{"compound": "the gas-phase dissociative electron attachment e⁻ + VH2 → VH + H⁻", "method": "CCSD(T)//ωB97X-D3(BJ)", "remark": "not checked against measurements", "thermodynamic threshold energy at 0 K [eV]": 1.82}
{"compound": "two-atom system of uncharged Nb and Ba in free space", "system": "zero of energy at infinitely separated atoms, lowest electronic state obtained", "method": "scalar-relativistic MP2", "remark": "not checked against measurements", "interaction potential at an internuclear distance of 1.5 Å [eV]": 35.33, "interaction potential at an internuclear distance of 1.6 Å [eV]": 22.61, "interaction potential at an internuclear distance of 1.8 Å [eV]": 8.448, "interaction potential at an internuclear distance of 2 Å [eV]": 2.346, "interaction potential at an internuclear distance of 2.2 Å [eV]": 0.070}
{"compound": "amorphous SiO2 with 4.1 OH per nm²", "system": "reaction [CHO2]* + HfCl4 → Cl* + [CHO2]HfCl3 at a full inhibitor layer of HCOOH (bound by HCOOH + OH* → CHO2* + H2O; 4.1 per nm²), 1.45 nm² cell", "method": "ωB97M-V//r2SCAN+rVV10", "remark": "not checked against measurements; from a constrained structure, not a true saddle; one patch of a glass that a learned potential made; the slab has a lower form", "transition-state energy relative to the separated reactants [eV]": -0.06, "activation energy Ea referenced to the adsorbed state [eV]": 1.33}
{"compound": "tetragonal KNbO₃(001) film (space group P4mm) between two short-circuited VO₂-terminated SrVO₃(001) electrodes", "system": "abrupt interfaces, cubic-phase perovskite SrVO₃ strained to match a single-domain, KO-terminated film of 17 cation planes", "method": "PBEsol with a finer k-mesh on r2SCAN+rVV10 geometries", "remark": "the same calculation in r2SCAN+rVV10 missed its lab check; sensitive to the k-mesh; sensitive to spin; carriers spilled into the film in r2SCAN+rVV10, so barriers and fields reflect a pinned band edge, not the interface; includes any change in the interface's bonding", "change in electron Schottky barrier height on polarization reversal (P away from minus toward the electrode) [eV]": 0.09}
{"compound": "Zr2Ni2Sn", "space_group": "P42/mnm", "system": "r2SCAN structure", "method": "r2SCAN with spin–orbit coupling", "ρλ along the a axis at constant λ [×10⁻¹⁶ Ω m²]": 31.4, "product of bulk resistivity and electron mean free path for current along c, with constant mean free path [×10⁻¹⁶ Ω m²]": 18.5, "product of bulk resistivity and electron mean free path ρ0λ (constant λ, conductivity averaged over directions) [×10⁻¹⁶ Ω m²]": 25.5}
{"compound": "bare copper(111)", "system": "reaction Hf(NMe2)4 → Hf(NMe2)3* + NMe2* (Hf(NMe2)4 = tetrakis(dimethylamido)hafnium) at a full inhibitor layer of iodoethane (bound by EtI → C2H5* + I*; 2.7 per nm²), 1.48 nm² supercell, gas pressure 10 Pa", "method": "transition-state theory on rev-vdW-DF2//r2SCAN+rVV10", "remark": "not checked against measurements; an unconfirmed saddle; the inhibitors move aside, over an unknown barrier; the product can fall back, so it assumes a further step that takes 1 s; with estimated vibrations", "log10 of the net rate per site in s⁻¹ at 150 °C, ignoring competing reactions": -22.9, "log10 of the net rate per site in s⁻¹ at 250 °C, ignoring competing reactions": -22.1, "log10 of the net rate per site in s⁻¹ at 350 °C, ignoring competing reactions": -21.5}
{"compound": "α-PbO₂ form of TiO₂ co-doped on the Ti sublattice with 1 Ga and 1 Sb per 8 formula units", "system": "lowest-energy configuration found, zero stress, space group C2", "method": "r2SCAN+rVV10", "remark": "not checked against measurements; the α-PbO2-type cell's phonons weren't tested", "⟨Ga–X⟩ bond length [Å]": 1.978, "ECoN(Ga)": 5.7, "⟨Ti–X⟩ bond length [Å]": 1.945, "ECoN(Ti)": 5.6, "⟨Sb–X⟩ bond length [Å]": 1.979, "ECoN(Sb)": 6}
{"compound": "tantalum-doped monoclinic HfO₂, S.G. P21/c, cation-site fractions 12.5% Ta and 3.12% compensating vacancies", "system": "no applied stress, one SQS realization with cell contents Hf₂₇Ta₄O₆₄", "method": "r2SCAN+rVV10", "density [g/cm³]": 10.052, "effective polar phonon frequency [cm^-1]": 343}
{"compound": "P21/c monoclinic phase of ZrO₂ with Sr dopants at 3.12% of cation sites and charge-neutralizing O vacancies at 1.56% of sites", "system": "no applied stress, one SQS realization with cell contents Zr₃₁SrO₆₃", "method": "HSE06 on r2SCAN+rVV10 geometries", "remark": "not checked against measurements", "energy relative to the polar orthorhombic Pca2_1 phase [meV per formula unit]": -50.2}
{"compound": "C6* (ring) → C6* (chain) on RuAl(100) (Al-terminated)", "system": "chain-C6: a chain of bare carbon atoms, ring-C6: a ring of bare carbon atoms", "method": "r2SCAN+rVV10//rev-vdW-DF2", "remark": "the same calculation in rev-vdW-DF2 missed its lab check", "intrinsic activation energy of the surface step, from the adsorbed reactant [eV]": 0.60}
{"compound": "gaseous MoF4⁻", "system": "quartet, anion of: molybdenum tetrafluoride", "method": "B2GP-PLYP-D3(BJ)//ωB97X-D3(BJ)", "remark": "the doublet is spin-contaminated, so the true gap may differ much", "doublet-state electronic energy with respect to the quartet state [eV]": 0.52}
{"compound": "a-In–Ga–Zn–O with cation ratio In:Ga:Zn = 1:1:4", "system": "Zn atom (bonded to 4 O at 1.92 to 2.01 Å), defect-free quenched configuration #4", "method": "DFT-r2SCAN", "remark": "such values missed their lab check; a learned potential made the glass", "C_Q(⁶⁷Zn) [MHz]": 10.7, "EFG asymmetry parameter η": 0.75}
{"compound": "amorphous In-Ga-Zn oxide (In:Ga:Zn = 1:3:2)", "system": "O atom (bonded to 1 In and 2 Ga; 3.44 Å from the defect) at interstitial H (charge +1; as a hydroxyl; nearest metals Ga at 2.5 Å, Zn at 2.7 Å, In at 2.8 Å, Ga at 3.4 Å and Ga at 3.4 Å)", "method": "LAK on r2SCAN geometries", "remark": "such values missed their lab check; a learned potential made the glass", "¹⁷O quadrupole coupling constant (C_Q) [MHz]": 2.46}
{"compound": "Al(CH3)3 adsorbed on Al-terminated θ-CuAl2(001) precovered with 1.6 dmap per nm²", "system": "1.83 nm² cell, dmap: 1-dimethylamino-2-propoxide", "method": "rev-vdW-DF2", "shortest Al_ads–Al_surf distance [Å]": 2.83, "maximum Al-C bond length within the adsorbate [Å]": 2.02}
{"compound": "gas-phase dissociation RuCpCl⁻ → RuCp + Cl⁻", "method": "ωB97M-V//ωB97X-D3(BJ)", "remark": "not checked against measurements; a ground state's spin is unsure", "dissociation energy at 0 K [eV]": 2.13}
{"compound": "polar orthorhombic (Pca21) ZrO2 with Mg on 3.12% of the cation sites and compensating vacancies on 1.56% of the O sites", "system": "(111) film at -1% biaxial strain, one quasi-random Zr31MgO63 cell, lowest unconstrained path found for polarization reversal in 32 formula units", "method": "DFT-r2SCAN", "remark": "not checked against measurements", "energy barrier for polarization reversal [meV per formula unit]": 26.5}